DFT results

Fe2B2O5 in P-1
functional: r2SCAN+U
nearest-neighbour B–O distance: 1.34 angstrom
nearest-neighbour Fe–O distance: 2.01 angstrom

YAg3P2S8 in C2/c, monoclinic
functional: DFT (r2SCAN)
nearest-neighbour P–S distance: 2.03 angstrom
nearest-neighbour Ag–S distance: 2.54 angstrom
nearest-neighbour Y–S distance: 2.77 angstrom

LiYbAlF6 in P-31c, trigonal
functional: DFT (r2SCAN)
nearest-neighbour Al–F distance: 1.81 angstrom
nearest-neighbour Li–F distance: 2.00 angstrom
nearest-neighbour Yb–F distance: 2.33 angstrom

InGaO3 in R-3, rhombohedral
functional: DFT (r2SCAN)
nearest-neighbour Ga–O distance: 1.95 angstrom
nearest-neighbour In–O distance: 2.11 angstrom